K₂LiCrH₆ [P3̄m1] | MS2 | total magnetic moment per atom 0.30 μB/atom